Calculated properties

Within RPBE//r²SCAN+rVV10, the reaction O-H* + BCl3 + pyridine → O-BCl2* + pyridine·HCl (first ligand exchange) on α-cristobalite SiO2(101) with a single-silanol surface concentration of 4.9 × 10¹⁴ cm⁻² (1.63 nm² cell) (remark: not checked against measurements) is found to have a co-adsorption energy of both molecules before reaction (negative if bound) of -0.73 eV, a reaction energy (from the separated reactants to the separated products) of -0.66 eV, a reaction energy (from the separated reactants to the adsorbed products, before desorption) of -1.01 eV and a desorption energy of the gaseous product of 0.34 eV. The etch step (*N)2(*NH)SiF + HF(g) + NH3(g) → (*N)2SiF2···*NH2 + NH3(g) (HF adding across the Si-N back bond (to *NH), with NH3 as the proton's relay) on β-Si3N4(0001) surface with 6.0 OH and 6.0 NH groups per nm² (1.50 nm² cell) was studied in r²SCAN+rVV10 (remark: not checked against measurements; a proton is already shared or passed in the adsorbed state; the surface is metastable, as it has a lower form), where its co-adsorption energy of both molecules before reaction (negative if bound) equals -1.53 eV.